Simulation summary

rev-vdW-DF2 predicts that MoO2Br2* → MoO2Br* + Br* on Mo(110) precovered with 10.7 H/nm² (in-plane cell area 1.12 nm²) (remark: this method missed its lab check on clean surfaces' barriers; the layer rearranges into a higher form than its reference, and a lower one may exist) has an E_TS relative to the gas-phase reactant of -4.16 eV and a transition-state destabilisation relative to the clean surface, both energies referenced to the gas (positive = less stable) of 1.02 eV.

RPBE//rev-vdW-DF2 predicts that the reaction RuCp2* → Ru(cyclo[CCHCHCHCH])(Cp)* + H* on Ru(0001) precovered with 3.8 NH per nm² (in-plane cell area 1.59 nm²) (remark: any barrier to entering the layer is left out) has an E_TS relative to the gas-phase reactant of 1.18 eV.

r²SCAN+rVV10//rev-vdW-DF2 gives the reaction CH3CH2OH* → CH3CH2O* + H* on Ir(111) precovered with 11.6 F per nm² (1.03 nm² cell) (remark: the same calculation in rev-vdW-DF2 missed its lab check on clean surfaces' barriers; any barrier to entering the layer is left out) an E_TS relative to the gas-phase reactant of -0.80 eV.